Simulation summary

With HSE, we obtain for InGa2AlP4 in P-42m a calculated smallest direct gap of 2.285 eV.
Calculations on MoNbS₂Se₂ in P6̄m2 with r2SCAN+D3(BJ) yield a density of states within about 0.2 eV of the Fermi level of 0.533 states/eV per atom, a shear modulus (Hill average) of 31.50 GPa, a Young's modulus (Hill average) of 79.03 GPa, an elastic constant C11 of 185.8 GPa, an elastic constant C12 of 55.37 GPa and an elastic constant C13 of 10.50 GPa.
Calculations on La₃YTe₄F₄ in P2/m with HSE yield a density of 5.501 g/cm³, a mean distance to the nearest neighbour of 2.783 Å, a lattice constant a of 7.451 Å, a lattice constant b of 4.326 Å, a lattice constant c of 10.52 Å and a β of the conventional cell of 103.5 °.
Calculations on Ba₂AgMg in Amm2 with GGA-PBEsol yield a lowest optical phonon at the zone centre (negative if imaginary) of 51.62 cm⁻¹.
With WC, we obtain for TiFeNiAl in F-43m (+4.5% biaxial strain in the (001) plane, other dimensions held) a density of states within about 0.2 eV of the Fermi level of 0.683 states/eV per atom, a mean Fermi velocity of 2.547 10⁵ m/s, a spin polarisation near the Fermi level of 25.28 % and a largest spin moment on one atom of 0.748 μB.
Calculations on MoSiGe in P3212 with HSE yield a calculated band gap of 0.49 eV.
Calculations on Mg₂TiGeO₆ in C2/m with r2SCAN+D3(BJ)-ATM (remark: doubtful) yield a mean electron effective mass of 1.29 m_e.
With r2SCAN+D4, we obtain for Ca2ZnTe3 in P-3m1 (remark: without LO-TO splitting) a highest zone-center phonon frequency of 233 cm-1.